## ordered Ta0.25Nb0.75N (space group P-6m2), S substituting for N (next to 6 Nb), 1 out of 16
vdW-DF-cx results
density of states N(E) averaged over approximately E_F ± 0.4 eV: 0.111 states/eV per atom